reaction [B(OH)4]⁻ + H2O2 ⇌ [B(HO2)(OH)3]⁻ + H2O in aqueous solution, ligand, in any protonation state: peroxide by r2SCAN-D4/SMD//B3LYP-D4 with no outer waters (remark: not checked against measurements, and ωB97M-V/SMD's mean absolute error on binding constants is 8.1 log units) => log10 of the equilibrium constant at 25 °C 3.8
reaction [VO2(OH)2]⁻ + C3H4O4 ⇌ [VO2(C3H2O4)(H2O)]⁻ + H2O in aqueous solution, ligand, in any protonation state: malonate by ωB97M-V/C-PCM//B3LYP-D4 with no outer waters (remark: not checked against measurements, and ωB97M-V/SMD's mean absolute error on binding constants is 8.1 log units) => log10 of the equilibrium constant at 25 °C 2.0